Calculated properties

Sc substituting for Nb (4-fold site) in Nb5Si3 in Fmmm (1 in 20) was studied in HSE06, where its DOS within ~0.4 eV of E_F equals 0.270 states/eV per atom.
A neutral Ba monovacancy in barium calcium indium antimonide Ba2CaIn2Sb4 in #12 (calculated in a cell of 36 atoms) was studied in r2SCAN, where its DOS within ~0.4 eV of E_F equals 0.182 states/eV per atom.
V2AlGa2 in P1 was studied in v2-sregTM, where its DOS within ~0.4 eV of E_F equals 0.470 states/eV per atom.
A neutral Ti vacancy in TiMoMn4 in F-43m (24-atom cell) was studied in PBEsol, where its DOS within ~0.4 eV of E_F equals 1.367 states/eV per atom.